Pt7Ti(100) surface [I4/mmm], film thickness 7.8 Å | DFT (PBEsol) | electronic density of states near the Fermi level (within about 0.2 eV) 0.973 states/eV per atom
Ag4Au [I4/mmm] | DFT (PBEsol) | electronic density of states near the Fermi level (within about 0.2 eV) 0.245 states/eV per atom
Au2PtMg3 [P4/mmm] | DFT (r2SCAN) | electronic density of states near the Fermi level (within about 0.2 eV) 0.302 states/eV per atom
TaSi2C3(010) surface [Cmc2_1], film thickness 8.5 Å | HSE12s | electronic density of states near the Fermi level (within about 0.2 eV) 0.357 states/eV per atom
In2Ir2Sr(100) surface [I4/mmm], film thickness 6.7 Å | DFT (r2SCAN) | electronic density of states near the Fermi level (within about 0.2 eV) 0.414 states/eV per atom
MgLa2Al [Fm-3m], (110) surface, 5.4 Å film | HSE12s | electronic density of states near the Fermi level (within about 0.2 eV) 1.361 states/eV per atom
MnNb8 [I4/mmm] | DFT (r2SCAN) | electronic density of states near the Fermi level (within about 0.2 eV) 1.138 states/eV per atom
Cu5Au4Pt(110) surface [P4/mmm], film thickness 7.9 Å | hybrid DFT (HSE06) (remark: doubtful) | electronic density of states near the Fermi level (within about 0.2 eV) 0.266 states/eV per atom
Zn2ScLa(110) surface [P4/mmm], film thickness 9.7 Å | v2-sregTM (remark: doubtful) | electronic density of states near the Fermi level (within about 0.2 eV) 1.100 states/eV per atom
CuAg3(110) surface [P4/mmm], film thickness 6.0 Å | DFT (PBEsol) (remark: doubtful) | electronic density of states near the Fermi level (within about 0.2 eV) 0.393 states/eV per atom
Ag2Pd6B(111) surface [Fm-3m], film thickness 18.5 Å | HSE12s (remark: doubtful) | electronic density of states near the Fermi level (within about 0.2 eV) 0.233 states/eV per atom
CrAs2 [C2/m] | DFT-LDA | electronic density of states near the Fermi level (within about 0.2 eV) 0.506 states/eV per atom
SnVTi(001) surface [I4/mmm], film thickness 21.4 Å | hybrid DFT (HSE06) | electronic density of states near the Fermi level (within about 0.2 eV) 0.389 states/eV per atom
IrCo2 [P-6m2], (11-20) surface, 6.5 Å film | HISS (remark: not the ground state) | electronic density of states near the Fermi level (within about 0.2 eV) 0.193 states/eV per atom
MoNb5(110) surface [P4/mmm], film thickness 9.2 Å | DFT (PBEsol) | electronic density of states near the Fermi level (within about 0.2 eV) 1.175 states/eV per atom
Hf2Zr3C5 [C2/m], (100) surface, 19.0 Å film | DFT (r2SCAN) | electronic density of states near the Fermi level (within about 0.2 eV) 0.291 states/eV per atom
ZnNiHfMg(110) surface [F-43m], film thickness 8.9 Å | DFT (r2SCAN) | electronic density of states near the Fermi level (within about 0.2 eV) 0.568 states/eV per atom
GaIn3NAs3 [Cm] | DFT (PBEsol) | electronic density of states near the Fermi level (within about 0.2 eV) 0.105 states/eV per atom | Hill shear modulus 28.65 GPa | isotropic Young's modulus in the Voigt–Reuss–Hill (VRH) scheme 75.30 GPa | Poisson's ratio (Hill) 0.314 | empirical-model Hv 4.326 GPa | longitudinal wave speed cL in a polycrystal 4.251 km s⁻¹
InBP2 [P3m1] | r2SCAN+SOC | electronic density of states near the Fermi level (within about 0.2 eV) 0.096 states/eV per atom
Ir3FeRu, (001)-oriented slab, thickness t ≈ 10 Å (ordered-cell indices), Pt substitution at the outermost Ir sites | DFT (PBEsol) | electronic density of states near the Fermi level (within about 0.2 eV) 1.197 states/eV per atom | spin polarization ratio near the Fermi energy 9.67 % | maximum local spin moment 2.012 μ_B
Al3ZnY4(110) surface [P4/mmm], film thickness 7.5 Å | HSEsol (remark: doubtful) | electronic density of states near the Fermi level (within about 0.2 eV) 0.669 states/eV per atom
Au4Y2Mg3, (10-10)-oriented slab, with a thickness of about 8 Å, orientation given in the ordered crystal's own axes | HSE12 | electronic density of states near the Fermi level (within about 0.2 eV) 0.383 states/eV per atom
Zr3MoC2N2 [Cm], (010) surface, 4.8 Å film | r2SCAN+SOC | electronic density of states near the Fermi level (within about 0.2 eV) 0.408 states/eV per atom
Sc2HfRu3 [P4/mmm] | rev-vdW-DF2 | electronic density of states near the Fermi level (within about 0.2 eV) 0.599 states/eV per atom
Zr2Sb [I4/mmm], (100) surface, 4.1 Å film | DFT (PBEsol) | electronic density of states near the Fermi level (within about 0.2 eV) 1.262 states/eV per atom
AlWO4(010) surface [Cmmm], film thickness 10.0 Å | DFT (PBEsol) | electronic density of states near the Fermi level (within about 0.2 eV) 0.372 states/eV per atom
Sn3Ag8(100) surface [C2/m], film thickness 4.5 Å | DFT (r2SCAN) | electronic density of states near the Fermi level (within about 0.2 eV) 0.393 states/eV per atom
AlAuTa2(100) surface [I4/mmm], film thickness 5.8 Å | r2SCAN+SOC | electronic density of states near the Fermi level (within about 0.2 eV) 0.799 states/eV per atom
PtPdTeSe3 [Pc], (010) surface, 18.0 Å film | hybrid DFT (HSE06) | electronic density of states near the Fermi level (within about 0.2 eV) 0.241 states/eV per atom
Ni6Ge2Si [P-62m], (10-10) surface, 5.6 Å film | DFT (PBEsol) | electronic density of states near the Fermi level (within about 0.2 eV) 0.654 states/eV per atom
Ru3TiSc2Si3(010) surface [Amm2], film thickness 11.6 Å | DFT (PBEsol) | electronic density of states near the Fermi level (within about 0.2 eV) 0.634 states/eV per atom
Au4Ag3In2, (001) film, about 8 Å thick (on the ordered crystal's own axes), with Sn for the outermost Ag | DFT-LDA | electronic density of states near the Fermi level (within about 0.2 eV) 0.367 states/eV per atom